Simulation summary

According to DFT-PBEsol, the (100) surface of CaTi2Ir2 (space group I4/mmm) (4.2 Å film) has an electronic density of states near the Fermi level (within about 0.2 eV) of 1.117 states/eV per atom. At the optB88-vdW level, tetragonal Nb8In (space group I4/mmm) shows an electronic density of states near the Fermi level (within about 0.2 eV) of 1.043 states/eV per atom. At the SG4 level, orthorhombic Ti5Cr (space group Cmmm) shows an electronic density of states near the Fermi level (within about 0.2 eV) of 1.285 states/eV per atom. According to DFT-PBEsol, a (010) slab of ScAu5 (~8 Å thick, outermost Au replaced by Cu) (remark: doubtful) has an electronic density of states near the Fermi level (within about 0.2 eV) of 0.507 states/eV per atom. According to TM, a tetragonal Ta2Pt(001) slab (space group I4/mmm) (film 12.7 angstroms in thickness) has an electronic density of states near the Fermi level (within about 0.2 eV) of 1.095 states/eV per atom. At the BEEF-vdW level, tetragonal Ti5Co3Al2 (space group P4/mmm) shows an electronic density of states near the Fermi level (within about 0.2 eV) of 1.040 states/eV per atom, a DOS spin polarization near EF of 19.31 % and a largest atomic spin magnetic moment of 1.003 μ_B. At the DFT (LDA) level, a two-dimensional crystal of monoclinic MoVSeTe3 (space group C2/m) (N = 3 layers) shows an electronic density of states near the Fermi level (within about 0.2 eV) of 0.734 states/eV per atom. According to DFT-HSE06, a cubic MgScCu2(110) slab (space group Fm-3m) (film 6.7 angstroms in thickness) has an electronic density of states near the Fermi level (within about 0.2 eV) of 0.558 states/eV per atom. At the DFT-PBEsol level, tetragonal Ni5Zn2As (space group I4/mmm) shows an electronic density of states near the Fermi level (within about 0.2 eV) of 0.780 states/eV per atom, a Hill shear modulus of 67.41 GPa, a modulus of elasticity (Hill average) of 180.7 GPa, a single-crystal elastic constant C11 of 252.0 GPa, a single-crystal elastic constant C12 of 143.4 GPa and a single-crystal elastic constant C13 of 167.7 GPa. At the BEEF-vdW level, tetragonal Ti4Co (space group I4/m) shows an electronic density of states near the Fermi level (within about 0.2 eV) of 1.332 states/eV per atom. According to DFT-PBEsol, an orthorhombic MoBiO4(010) slab (space group Pnc2) (film 8.1 angstroms in thickness) has an electronic density of states near the Fermi level (within about 0.2 eV) of 0.363 states/eV per atom and a DOS spin polarization near EF of 14.92 %. According to DFT-PBEsol, a NiAs-type nickel polonide(10-10) slab (film 7.2 angstroms in thickness) (remark: doubtful) has an electronic density of states near the Fermi level (within about 0.2 eV) of 0.690 states/eV per atom. According to PBEsol+SOC, the (001) surface of RhCo4 (space group I4/mmm) (8.7 Å film) has an electronic density of states near the Fermi level (within about 0.2 eV) of 1.297 states/eV per atom, a largest atomic spin magnetic moment of 1.852 μ_B and a maximum on-site orbital magnetic moment (absolute value) of 0.091 μ_B. At the HSEsol level, rhombohedral trinickel diselenide shows an electronic density of states near the Fermi level (within about 0.2 eV) of 0.328 states/eV per atom. According to DFT-r2SCAN, a monoclinic Ge5Te6(110) slab (space group C2/m) (film 17.5 angstroms in thickness) (remark: doubtful: the cells may differ in a second way, such as a distortion that only some of them made, so their differences needn't come from the stated change) has an electronic density of states near the Fermi level (within about 0.2 eV) of 0.347 states/eV per atom. According to DFT-HSE06, tetragonal VRuGa (space group I4mm) has an electronic density of states near the Fermi level (within about 0.2 eV) of 0.313 states/eV per atom and a ⟨vF⟩ of 4.300 10⁵ m/s. At the DFT-HSE06 level, a rhombohedral Y4Zn3Al(10-10) slab (space group R-3m) (film 7.2 angstroms in thickness) shows an electronic density of states near the Fermi level (within about 0.2 eV) of 0.736 states/eV per atom. According to DFT-r2SCAN, a hexagonal ScZrIn(10-10) slab (space group P63/mmc) (film 13.0 angstroms in thickness) (remark: doubtful: the cells may differ in a second way, such as a distortion that only some of them made, so their differences needn't come from the stated change) has an electronic density of states near the Fermi level (within about 0.2 eV) of 1.300 states/eV per atom. At the TASK level, a trigonal TaCo2NiSi5(11-20) slab (space group P3m1) (film 3.8 angstroms in thickness) (remark: doubtful) shows an electronic density of states near the Fermi level (within about 0.2 eV) of 0.383 states/eV per atom. At the DFT-PBEsol level, hexagonal Ti6PtGe2 (space group P-62m) shows an electronic density of states near the Fermi level (within about 0.2 eV) of 0.911 states/eV per atom, a Hill shear modulus of 69.57 GPa, a modulus of elasticity (Hill average) of 180.4 GPa, a single-crystal elastic constant C11 of 248.1 GPa, a single-crystal elastic constant C12 of 102.8 GPa and a single-crystal elastic constant C13 of 117.4 GPa. According to DFT-HSE06, a (100) slab of Sc3PdO (thickness: approx. 9 Å, indexing: ordered cell, substitution: Bi for outermost Sc) has an electronic density of states near the Fermi level (within about 0.2 eV) of 0.440 states/eV per atom. At the DFT-r2SCAN level, a trigonal PtAg2(10-11) slab (space group P-3m1) (film 11.4 angstroms in thickness) shows an electronic density of states near the Fermi level (within about 0.2 eV) of 0.368 states/eV per atom. According to MS0, the (10-11) surface of Sr4S3 (space group R-3m) (3.6 Å film) has an electronic density of states near the Fermi level (within about 0.2 eV) of 0.365 states/eV per atom. At the vdW-DF3-opt1 level, a (001) slab of CaIn2Ir4Ge4 (thickness: approx. 13 Å, indexing: ordered cell, substitution: Pb for outermost Ge) shows an electronic density of states near the Fermi level (within about 0.2 eV) of 0.415 states/eV per atom.